Calculated properties

crystal; symmetry; case; theory; remark; density of states within about 0.2 eV of the Fermi level [states/eV per atom]
PdSe2; Pa-3; (001) surface, 6.2 Å film; GGA-PBEsol; doubtful; 0.281